Computed values

formula & space group & method & volume [Å³/atom] \\
\hline
orthorhombic Cu2O3Si & #36 & SevenNet-0 (machine-learned potential) & 12.8 \\